With DFT-r2SCAN, we obtain for Sc-substituted R3m InGaZnO₄ (Ga-site fraction 6.25%, dopant density 7.7×10²⁰ cm⁻³) (crystalline, Ga and Zn in distinct layers, ordered neutral dopants, lattice constants fixed at pristine r2SCAN values, SOC neglected) (remark: the same calculation in HSE06 missed its lab check) a computed change in the band gap on doping (between the host-like band edges) of 0.077 eV. With RPBE on r2SCAN geometries, we obtain for Si on Zr's site in amorphous ZrB2 (mean over sites) (remark: not checked against measurements; a learned potential made the glass; some hops end in hardly any well; sites were chosen for an easy hop of the host's atom) a barrier to hop into a neighbouring Zr vacancy of 0.55 eV. Calculations on the v_O–Hf_Al center in alpha-aluminum oxide (space group R3̄c, rhombohedral) (charge state 0, total spin 1/2, approximate point group C1) with r2SCAN on HSE06 geometries yield a net spin on all the Al atoms of 0.24 electrons, a net spin on all the Hf atoms of 0.52 electrons and a net spin on all the O atoms of 0.24 electrons. Calculations on the reaction Mo(CH2CHCH2)Cp(CO)2* → Mo(CH2CHCH2)(CO)2* + (Cp)* on Mo(110) precovered with 1.1 (Cp) per nm² (lateral cell area: 1.75 nm²) with RPBE//rev-vdW-DF2 (remark: it may split as it lands; the saddle has no imaginary mode on a rigid slab; a lower path may have been missed; DFT didn't follow the whole path) yield an activation barrier from the adsorbed reactant of 2.40 eV. Calculations on the reaction CH₃C(O)₂CHC(CH₂)O* + O* → CH₃C(O)₂CHC(CH)O* + OH* on the Rh(100) surface with rev-vdW-DF2 (remark: not checked against measurements) yield a reaction energy (each species adsorbed separately) of 0.26 eV. With DD-PBE0 on HSE06 geometries, we obtain for the O_N–N_B center in h-boron nitride (space group P6₃/mmc, hexagonal) (S = 1/2 center of roughly Cs symmetry in charge state 0, lattice constants from experiment) a net spin on all the B atoms of 0.14 electrons, a net spin on all the N atoms of 0.83 electrons and a net spin on all the O atoms of 0.02 electrons. With DFT-r2SCAN, we obtain for an O atom (neighbours Zn at 1.88 Å (which has 3 O), Zn at 1.99 Å (4 O), In at 2.25 Å (6 O), In at 2.53 Å (5 O); 2.4 Å from the defect) at an O vacancy (charge +2; the missing O was bonded to 1 Ga and 3 Zn; nearest metals Zn at 2.1 Å, Zn at 2.3 Å, Ga at 2.9 Å, Zn at 2.9 Å and Zn at 3.4 Å) in a-In–Ga–Zn–O with cation ratio In:Ga:Zn = 1:1:2 (remark: such values missed their lab check; a learned potential made the glass) a quadrupole coupling C_Q of ¹⁷O of 2.78 MHz and a field-gradient asymmetry η of 0.53. With DFT-r2SCAN, we obtain for InN (indium nitride) (space group P6₃mc, hexagonal) (wurtzite-type, stretched along [0001] with transverse and shear stresses relaxed to zero) a stiffness of the softest long-wavelength acoustic wave (at 15% tensile strain) of 25.8 GPa. Calculations on the reaction O-AlEt2* + O3 → O-AlEt(CH2CH2-OOOH)* (oxidant's insertion; following O-H* + AlEt3 → O-AlEt2* + C2H6; the grafted Al is bonded to one O and one OH of the surface) on α-cristobalite SiO2(101) with 4.9 single silanols per nm² (1.63 nm² cell) with r2SCAN+rVV10 (remark: not checked against measurements; a higher saddle may lie on the way; a lower path may exist; a spin crossing wasn't calculated; a structure isn't fully relaxed; an electron probably moves on adsorption; its electronic state is in doubt; one determinant describes ozone poorly; the surface has already gained unpaired spins) yield an activation barrier (from the adsorbed state) of 0.99 eV. Calculations on a freestanding (1̄11)-oriented monoclinic ZrO₂ (P21/c) thin film with a thickness of 6 cation layers (Zr-site Sc doping in the outermost metal layer, 2 Sc and 1 vacant O site per 44 Å² of film, uncapped) with one-shot HSE06 on r2SCAN+rVV10 orbitals and geometries (remark: the same calculation in r2SCAN+rVV10 missed its lab check) yield a segregation energy from the film's middle (negative if favorable) of -0.559 eV per Sc. Calculations on the band of the symmetric C-H stretch of CH2 bonded to C and Zn (one mode per cell) at the reacting site after the step ZnEt2 → ZnEt* + Et* on clean (0001) surface of ruthenium (A_cell = 1.0 nm²) with r2SCAN+rVV10 (remark: such values missed their lab check in r2SCAN+rVV10; the product may have lower forms) yield a harmonic wavenumber of 3011 cm-1, an anharmonic wavenumber (Morse estimate) of 2879 cm-1 and a harmonic wavenumber with D in place of H of 2186 cm-1. Calculations on the reactant complex of the gas-phase abstraction W((CH3)3CN)2(N(CH3)2)2 + CH3 → W(CH3C(CH2)(CH3)N)((CH3)3CN)(N(CH3)2)2 + CH4 (calculated as a doublet) with PW6B95-D3(BJ)//ωB97X-D3(BJ) (remark: not checked against measurements) yield an enthalpy at 298 K relative to the separated reactants of -10.5 kJ/mol. With DFT-HSE06, we obtain for P on Si's site next to P on Si's site in Si2N2O (space group Cmc21) (in its lowest form at each charge) (remark: the pair may not be bound; not checked against measurements) a transition level above valence band (+2/0) of 3.29 eV, a pressure coefficient of the transition level's height above the valence band (+2/0) of 42 meV/GPa and a pressure coefficient of the transition level's depth below the conduction band (+2/0) of 16 meV/GPa. Calculations on reacted F2 (split into 2 × F (on Ge)) on Ge(100)-(2×1):H,OH with one of each on every dimer and all OH along the same edge of the row (areal coverage of 0.78 per square nanometer) with r2SCAN on r2SCAN+rVV10 geometries (remark: other products may be lower) yield a shift of the vacuum level by the adsorbate (relative to the adsorbate-free surface) of 0.23 eV. Calculations on a recoiling Te atom in Sb2Te3 (tetradymite structure, bonded to 6 Sb, 140-atom cell at 0 K, at r2SCAN+rVV10's lattice, kicked about 3° off [0001], 48° from pointing at a bonded neighbour, on a line that passes 2.4 Å from the Sb atom 2.1 Å ahead, one trajectory after a recoil of 10.9 eV) with r2SCAN molecular dynamics yield a kinetic energy of the struck atom (at 7.97 fs) of 10.67 eV, a kinetic energy of the struck atom (at 10.77 fs) of 10.48 eV, a kinetic energy of the struck atom (at 16.46 fs) of 9.93 eV, a kinetic energy of the struck atom (at 25.35 fs) of 8.61 eV, a kinetic energy of the struck atom (at 35.04 fs) of 6.87 eV and a kinetic energy of the struck atom (at 54.29 fs) of 4.21 eV. Calculations on Nb diffusing by the vacancy mechanism in Ru₂Al₃ (space group I4/mmm, tetragonal) (starting from Nb_Ru + V_Ru, lowest-energy pair with Nb moved to the Al site) with DFT-r2SCAN (remark: not checked against measurements; the host rearranges differently round the pair and the lone vacancy) yield a solute-vacancy binding energy (positive if they attract) of 0.17 eV. Calculations on nitrogen on the oxygen site near the interface of a-Al₂O₃ on a-InGaZnO₄ (layer: amorphous InGaZnO₄, distance from interface 2: 6.6 Å, bonded atoms: 2 Ga + 1 In + 1 Zn) with TASK (remark: one site in one model; a metastable level in HSE06; the glass itself may hold the carrier; includes a wider rearrangement of the stack; the same calculation in HSE06 missed its lab check) yield a transition level above valence band of amorphous InGaZnO4 (0/-1) of 0.52 eV. Calculations on the point defect Ptᵢ in cubic scandia with DFT-HSE06 (remark: a lower state may be missing; the guest may have taken a host atom's site; spin-orbit coupling matters here, and is left out; less sure for a partly filled d or f shell; the host's gap may be too narrow; this method missed its lab check) yield a transition level above valence band (0/-2) of 4.58 eV and a transition level below conduction band (0/-2) of 1.13 eV. With RPBE//rev-vdW-DF2, we obtain for Al(CH3CH(CH2)CH3)3 adsorbed on Al-terminated θ-CuAl2(001) precovered with 1.1 iPr-amd per nm² (1.83 nm² cell, iPr-amd: N,N'-diisopropylacetamidinate) (remark: the same calculation in rev-vdW-DF2 missed its lab check on clean surfaces; an adsorbed state may be short-lived; it binds differently on the clean surface) a change in adsorption energy from the clean surface (positive if weaker) of 1.23 eV. Calculations on the Sc_Si–B_C center in 4H-silicon carbide (4H polytype, 0 charge state, C site with 4 Si neighbors at 1.88–1.90 Å and Si site with 4 C neighbors at 1.88–1.89 Å) with DFT-r2SCAN yield a Bader charge of Si (mean over 3 atoms 2.3 Å from the defect's centre) of 2.59 e, a Bader charge of C (one atom 2.7 Å from the defect's centre) of -2.62 e, a Bader charge of C (mean over 2 atoms 2.8 Å from the defect's centre) of -2.60 e, a Bader charge of C (one atom 2.9 Å from the defect's centre) of -2.70 e, a Bader charge of Si (mean over 2 atoms 3.4 Å from the defect's centre) of 2.74 e and a Bader charge of C (mean over 2 atoms 3.5 Å from the defect's centre, the lower in value of 2 sorts there) of -2.73 e. Calculations on Ti on Zr's site next to a vacancy of O in monoclinic ZrO2 (space group P21/c) (in its lowest form at each charge) with DFT-r2SCAN (remark: not checked against measurements) yield a lowest principal value of the elastic dipole (positive if it expands the crystal) (charge +2, Fermi level at the valence band top) of -13.9 eV, a middle principal value of the elastic dipole (positive if it expands the crystal) (charge +2, Fermi level at the valence band top) of -4.7 eV and a highest principal value of the elastic dipole (positive if it expands the crystal) (charge +2, Fermi level at the valence band top) of -1.2 eV. Calculations on Al(CH3)Cl2 adsorbed on Al-terminated Ni2Al3(10-11) with r2SCAN+rVV10//rev-vdW-DF2 (remark: the same calculation in rev-vdW-DF2 missed its lab check on binding energies) yield a harmonic free energy of adsorption at 10 Pa (200 °C) of -1.16 eV, a harmonic free energy of adsorption at 10 Pa (300 °C) of -0.90 eV and a harmonic free energy of adsorption at 10 Pa (400 °C) of -0.65 eV. Calculations on gaseous CuCp(C2H4) (name: (cyclopentadienyl)(ethylene)copper) with G0W0@ωB97X-D3(BJ)//ωB97X-D3(BJ) (remark: not checked against measurements) yield a binding energy of occupied level 7 (counted from the highest, with levels of like energy grouped) of 12.6 eV, a binding energy of occupied level 8 (counted from the highest, with levels of like energy grouped) of 13.2 eV, a binding energy of occupied level 9 (counted from the highest, with levels of like energy grouped) of 13.3 eV, a binding energy of occupied level 10 (counted from the highest, with levels of like energy grouped) of 13.5 eV, a binding energy of occupied level 11 (counted from the highest, with levels of like energy grouped) of 15.3 eV and a binding energy of occupied level 12 (counted from the highest, with levels of like energy grouped) of 16.6 eV. With rev-vdW-DF2, we obtain for the Ta(CH₃OH)(CH₃O)₄(NH₂) adsorbate on an ε-TaN(101̄1) slab with N termination (remark: some starts fell apart, so it may be short-lived) a shortest bond from adsorbate Ta to surface N of 2.25 Å, a shortest bond from adsorbate Ta to surface Ta of 3.04 Å, a shortest bond from adsorbate O to surface Ta of 2.01 Å, a shortest bond from adsorbate N to surface Ta of 2.17 Å, a longest Ta-O bond length within the adsorbate of 2.40 Å and a longest C-O bond length within the adsorbate of 1.44 Å.